Simulation summary

According to r2SCAN, a Zn atom (bonded to 4 O; 2.85 Å from the defect) at interstitial H (charge +1; as a hydroxyl; nearest metals Zn at 2.5 Å, Zn at 2.6 Å, In at 2.7 Å, Zn at 2.9 Å and Zn at 3.0 Å) in amorphous InGaZnO4 (cooled at 3 K/ps) (remark: not checked against measurements; a learned potential made the glass; without the cell's charged background, about 0.2 eV higher per unit of positive charge; with the core hole its sign may differ) has an initial-state ΔBE(Zn 1s) vs. the Zn mean in the defect-free film of 0.21 eV and a Zn 1s binding energy shift in the initial-state approximation, relative to the same atom without the defect of 0.07 eV. At the r2SCAN level, a Zn atom (neighbours O at 1.92, 1.99, 2.06 and 2.16 Å; nearest metal Ga at 2.88 Å; 2.24 Å from the defect) at an O vacancy (charge +2; the missing O was bonded to 1 Ga and 3 Zn; nearest metals Zn at 2.2 Å, Zn at 2.4 Å, Ga at 2.4 Å, Zn at 2.6 Å and Ga at 3.1 Å) in amorphous In-Ga-Zn oxide (In:Ga:Zn = 1:1:4) (remark: not checked against measurements; a learned potential made the glass; without the cell's charged background, about 0.2 eV higher per unit of positive charge; with the core hole its sign may differ) shows an initial-state ΔBE(Zn 1s) vs. the Zn mean in the defect-free film of 0.74 eV and a Zn 1s binding energy shift in the initial-state approximation, relative to the same atom without the defect of 0.46 eV. At the r2SCAN level, a Zn atom (bonded to 4 O; 3.47 Å from the defect) at an O vacancy holding one H (charge -1; as H on metal; the missing O was bonded to 2 Ga and 1 Zn; nearest metals Zn at 1.6 Å, Ga at 1.8 Å, Zn at 3.0 Å, Ga at 3.2 Å and Zn at 3.3 Å) in gallium zinc oxide (amorphous, 1 Ga per 2 Zn) (remark: not checked against measurements; a learned potential made the glass; metals trap two of the electrons, and in HSE06 such forms are almost never as stable as charge +1; without the cell's charged background, about 0.2 eV higher per unit of positive charge; with the core hole its sign may differ) shows an initial-state ΔBE(Zn 1s) vs. the Zn mean in the defect-free film of -0.04 eV and a Zn 1s binding energy shift in the initial-state approximation, relative to the same atom without the defect of -0.10 eV. At the r2SCAN level, a Zn atom (bonded to 5 O; 3.00 Å from the defect) at interstitial H (charge -1; as H on metal; nearest metals Zn at 1.6 Å, In at 2.0 Å, Zn at 3.0 Å, Ga at 3.1 Å and Zn at 3.2 Å) in amorphous In-Ga-Zn-O (In:Ga:Zn = 5:1:6) (remark: not checked against measurements; a learned potential made the glass; usually not the lowest form at this charge; without the cell's charged background, about 0.2 eV higher per unit of positive charge; with the core hole its sign may differ) shows an initial-state ΔBE(Zn 1s) vs. the Zn mean in the defect-free film of -0.07 eV and a Zn 1s binding energy shift in the initial-state approximation, relative to the same atom without the defect of -0.07 eV. According to r2SCAN, a Zn atom (bonded to 5 O; 3.94 Å from the defect) at an O vacancy holding two H (charge +2; as one H on metal and a hydroxyl; the missing O was bonded to 2 In, 1 Ga and 1 Zn; nearest metals Ga at 1.7 Å, In at 2.2 Å, Zn at 2.6 Å, In at 2.7 Å and Ga at 3.7 Å) in amorphous In-Ga-Zn-O (In:Ga:Zn = 1:3:2) (remark: not checked against measurements; a learned potential made the glass; without the cell's charged background, about 0.2 eV higher per unit of positive charge; with the core hole its sign may differ) has an initial-state ΔBE(Zn 1s) vs. the Zn mean in the defect-free film of -0.72 eV and a Zn 1s binding energy shift in the initial-state approximation, relative to the same atom without the defect of -0.04 eV. According to r2SCAN, a Zn atom (bonded to 4 O; 2.96 Å from the defect) at an O vacancy holding one H (charge +1; as H on metal; the missing O was bonded to 1 In and 2 Zn; nearest metals Zn at 1.9 Å, In at 2.1 Å, Zn at 2.4 Å, Zn at 3.0 Å and Zn at 3.0 Å) in amorphous In-Ga-Zn-O (In:Ga:Zn = 1:3:6) (remark: not checked against measurements; a learned potential made the glass; without the cell's charged background, about 0.2 eV higher per unit of positive charge; with the core hole its sign may differ) has an initial-state ΔBE(Zn 1s) vs. the Zn mean in the defect-free film of 0.04 eV and a Zn 1s binding energy shift in the initial-state approximation, relative to the same atom without the defect of 0.17 eV. At the r2SCAN level, a Zn atom (bonded to 4 O; 3.40 Å from the defect) (the lower in shift of 2 such) at an O vacancy (charge 0; the missing O was bonded to 1 In and 3 Zn; nearest metals Zn at 1.6 Å, Zn at 1.8 Å, In at 1.9 Å, Zn at 3.1 Å and Zn at 3.2 Å) in indium zinc oxide (amorphous, 1 In per 3 Zn) (remark: not checked against measurements; a learned potential made the glass; it may ionize in a larger cell; with the core hole its sign may differ) shows an initial-state ΔBE(Zn 1s) vs. the Zn mean in the defect-free film of -0.10 eV and a Zn 1s binding energy shift in the initial-state approximation, relative to the same atom without the defect of -0.05 eV. At the r2SCAN level, a Zn atom (bonded to 4 O; 2.56 Å from the defect) at interstitial H (charge +1; as a hydroxyl; nearest metals Zn at 2.4 Å, Zn at 2.5 Å, Zn at 2.6 Å, Zn at 2.6 Å and Zn at 2.7 Å) in amorphous In-Zn oxide (In:Zn = 1:5) (remark: not checked against measurements; a learned potential made the glass; includes a lasting rearrangement of the glass; without the cell's charged background, about 0.2 eV higher per unit of positive charge; with the core hole its sign may differ) shows an initial-state ΔBE(Zn 1s) vs. the Zn mean in the defect-free film of 0.02 eV and a Zn 1s binding energy shift in the initial-state approximation, relative to the same atom without the defect of 0.15 eV. According to r2SCAN, a Zn atom (bonded to 3 O; 3.86 Å from the defect) at an O vacancy holding one H (charge -1; as H on metal; the missing O was bonded to 4 Zn; nearest metals Zn at 1.7 Å, Zn at 2.1 Å, Zn at 2.2 Å, Zn at 2.7 Å and Ga at 3.1 Å) in gallium zinc oxide (amorphous, 1 Ga per 5 Zn) (remark: not checked against measurements; a learned potential made the glass; it may ionize in a larger cell; metals trap two of the electrons, and in HSE06 such forms are almost never as stable as charge +1; without the cell's charged background, about 0.2 eV higher per unit of positive charge; with the core hole its sign may differ) has an initial-state ΔBE(Zn 1s) vs. the Zn mean in the defect-free film of 0.58 eV and a Zn 1s binding energy shift in the initial-state approximation, relative to the same atom without the defect of -0.45 eV. At the r2SCAN level, a Zn atom (bonded to 4 O; 2.28 Å from the defect) at interstitial H (charge -1; as a hydroxyl; nearest metals Zn at 2.3 Å, Ga at 2.4 Å, Zn at 2.7 Å, In at 2.8 Å and Ga at 2.8 Å) in amorphous In-Ga-Zn oxide (In:Ga:Zn = 3:1:2) (remark: not checked against measurements; a learned potential made the glass; it may ionize in a larger cell; metals trap two of the electrons, and in HSE06 such forms are almost never as stable as charge +1; includes a lasting rearrangement of the glass; without the cell's charged background, about 0.2 eV higher per unit of positive charge; with the core hole its sign may differ) shows an initial-state ΔBE(Zn 1s) vs. the Zn mean in the defect-free film of 0.33 eV and a Zn 1s binding energy shift in the initial-state approximation, relative to the same atom without the defect of 0.37 eV. At the r2SCAN level, a Zn atom (bonded to 4 O; 2.40 Å from the defect) at an O vacancy (charge +2; the missing O was bonded to 1 In, 1 Ga and 2 Zn; nearest metals Zn at 2.4 Å, Zn at 2.4 Å, Ga at 2.6 Å, Zn at 3.3 Å and Ga at 3.4 Å) in amorphous In-Ga-Zn-O (In:Ga:Zn = 1:1:2) (remark: not checked against measurements; a learned potential made the glass; includes a lasting rearrangement of the glass; without the cell's charged background, about 0.2 eV higher per unit of positive charge; with the core hole its sign may differ) shows an initial-state ΔBE(Zn 1s) vs. the Zn mean in the defect-free film of 0.06 eV and a Zn 1s binding energy shift in the initial-state approximation, relative to the same atom without the defect of -0.11 eV.